a collision-limit estimate on r2SCAN-D4//PBE0-D3(BJ) run on gas-phase reaction SiH3(Me-amd) → SiH3 + Me-amd, Me-amd: N,N'-dimethylacetamidinato (remark: not checked against measurements) finished: log10 of an upper bound on the high-pressure rate constant in s⁻¹ (200 °C) = -19.6, log10 of an upper bound on the high-pressure rate constant in s⁻¹ (300 °C) = -12.9, log10 of an upper bound on the high-pressure rate constant in s⁻¹ (400 °C) = -8.2
a collision-limit estimate on PBE0-D3(BJ) run on gas-phase reaction InMe2F → InMe2 + F (remark: not checked against measurements) finished: log10 of an upper bound on the high-pressure rate constant in s⁻¹ (200 °C) = -37.4, log10 of an upper bound on the high-pressure rate constant in s⁻¹ (300 °C) = -27.9, log10 of an upper bound on the high-pressure rate constant in s⁻¹ (400 °C) = -21.2